## α-cristobalite SiO2(101) surface with 4.9 single silanol groups per nm², band of the O-H stretch of weakly hydrogen-bonded OH bonded to Si and Y (one mode per cell) at the reacting site after the step Y-O-H* + HfCl4 → Y-O-HfCl3* + HCl (earlier: YCp3 binds at O-H and loses Cp as CpH, then H2O replaces the grafted group's Cp with OH, releasing CpH (twice)), 1.6 nm² cell
r²SCAN+rVV10 results
remark: such values missed their lab check in r2SCAN+rVV10; one OH had gained or lost an atom beforehand, which the equation doesn't show; the product may have lower forms
vibrational frequency in the harmonic approximation: 3631 cm^-1
harmonic frequency of the deuterated isotopologue (D replacing H): 2646 cm^-1